First-principles data

- GeIn₂S₄ (C2/m): vdW-DF-cx electron band mass 0.22 m₀